formula & space group & case & method & electron affinity [eV] \\
\hline
BiNbLi$_{2}$O$_{6}$(11$\bar{2}$0) surface & R$\bar{3}$, No. 148 & 5.2-Å-thick slab & DFT-PBE & 5.5 \\